compound, space group, case, functional, remark, result
VSe, P63/mmc, -2% uniaxial strain along [0001], r2SCAN, not the ground state, DOS within ~0.2 eV of E_F 0.140 states/eV per atom; spin polarisation of the electronic states near the Fermi level 19.26 %; highest spin moment of any atom 2.697 Bohr magnetons; strain energy E_s 2.653 meV/atom; uniaxial stress σ (positive in tension) -2.115 GPa
AgAl, P213, -, HSE06, -, DOS within ~0.2 eV of E_F 0.216 states/eV per atom
chalcopyrite AgInS2, -, +3% shear strain between [100] and [001], HSE06, -, mean nearest-neighbour distance 2.498 angstrom; minimum distance from Ag to its nearest neighbors 2.573 angstrom; distance from Ag to its farthest first-shell neighbor 2.591 angstrom
SrCd2N2, P-3m1, -, PBEsol, -, elastic stiffness constant C44 61.05 GPa; ν (Hill average) 0.268; polycrystalline longitudinal elastic wave velocity v_l 4.959 km/s; S-wave velocity of the polycrystalline material 2.794 km/s; Θ_D (elastic) 365.1 K
TaMoW2, Fm-3m, on the lattice of TaNbW2, LAK, doubtful, mean Fermi speed 7.575 10⁵ m/s
In2Al2PBi3, P3m1, -, r2SCAN, -, atomic volume 32.0 Å³ per atom
TiIrZnAl, F-43m, -, PBEsol, doubtful, ε_∞ (isotropic average) 27.55; isotropically averaged refractive index n(λ → ∞) 5.248
RbSe3Br, R3m, -, MACE-MPA-0 (machine-learned potential), without LO-TO splitting, top zone-centre optical mode 291 1/cm
AuInBi, P63mc, -, PBEsol, -, calculated band gap E_g 0.00 eV
Sc2InAlN4, Pm, "+1.5% biaxial strain in the (010) plane, other dimensions held", GW (G0W0 from HSE06), -, calculated minimum direct band gap 3.133 eV
YAuCuSi2, I-4m2, -, r2SCAN, -, basal-plane ρ_e-ph at 300 K 12.33 micro-ohm cm; phonon-limited resistivity along the c axis at 300 K 13.57 micro-ohm cm; λ 0.230; electron mean free path at 300 K 16.14 nm
In3Ga2AsSb4, R3m, -, PET-MAD-S 1.6 (machine-learned potential), without LO-TO splitting, top zone-centre optical mode 243 1/cm